Computed values

compound; symmetry; case; theory; result
FeAlSn; I4mm; using the FeAlGe cell parameters; r2SCAN; magnetic moment 0.33 μB per atom
ordered Mg0.5Zn0.5Se; P3m1; -; PBEsol; "lowest optical phonon at the zone centre (negative if imaginary) 49.12 cm⁻¹; mean electronic relative permittivity 5.978; long-wavelength refractive index (mean over directions) 2.445"
Hf5C4O; R-3m; -; HISS; density of states within about 0.2 eV of the Fermi level 0.218 states/eV per atom
Na4C4P3N; Fmm2; Fmm2-type ordering; HSE06; "lattice constant a 8.750 Å; lattice constant b 10.76 Å; lattice constant c 11.48 Å; density 1.517 g/cm³; mean distance to the nearest neighbour 1.831 Å"
Ni4InSn2Sb; Pmm2; -; HSE06; density of states within about 0.2 eV of the Fermi level 0.396 states/eV per atom
Mg2PbO4; C2/m; -; HSE06+BSE; median energy of the optical transitions 7.237 eV
Pb5Si8C; R3m; -; PBEsol; formation energy 0.44 eV per atom
Y2ScGaN4; C2/m; -; PBEsol; bulk modulus 179 GPa